Crystal & Symmetry & System & Functional & Remark & Result \\
\hline
orthorhombic ordered HfSn₀.₅Ge₀.₅O₄ & No. 71 & +2.4% uniaxial deformation along [100] & SevenNet-l3i5+D3(BJ) (machine-learned potential) & - & elastic strain energy 6.553 meV/atom; uniaxial stress σ (positive in tension) 7.360 GPa \\
orthorhombic ordered In₀.₈Ga₀.₂Sb & No. 44 & -1.2% uniaxial deformation along [001] & DFT (PBE) & - & elastic strain energy 0.574 meV/atom; uniaxial stress σ (positive in tension) -0.429 GPa \\
tetragonal ordered Ba₀.₅Sr₀.₅TiO₃ & No. 123 & -1.5% uniaxial deformation along [001] & PET-OMat-S (machine-learned potential) & - & elastic strain energy 2.248 meV/atom; uniaxial stress σ (positive in tension) -3.847 GPa \\
rhombohedral ordered Ba₀.₅Ca₀.₅F₂ & No. 166 & +2% biaxial (0001) strain at constant perpendicular cell length & PET-MAD-S 1.6 (machine-learned potential) & - & elastic strain energy 6.006 meV/atom; mean in-plane stress (negative in compression) 2.760 GPa \\
CuNbO3 & R-3c & -3.6% uniaxial strain along [1-100] & DFT-LDA & - & elastic strain energy 4.180 meV/atom; uniaxial stress σ (positive in tension) -3.916 GPa \\
2H delafossite copper gallium oxide & - & (112̄0) plane strained biaxially by -0.5% & PET-OMAD-S (machine-learned potential) & - & elastic strain energy 0.653 meV/atom; mean in-plane stress (negative in compression) -1.940 GPa \\
orthorhombic arsenic(V) oxide & No. 43 & (100) plane strained biaxially by +2.4% & DFT (PBEsol) & - & elastic strain energy 1.716 meV/atom; mean in-plane stress (negative in compression) 0.952 GPa \\
orthorhombic niobium(V) oxide & No. 65 & +2.4% uniaxial deformation along [100] & r2SCAN meta-GGA & doubtful: it includes the strain energy of another functional's geometry & elastic strain energy 8.500 meV/atom \\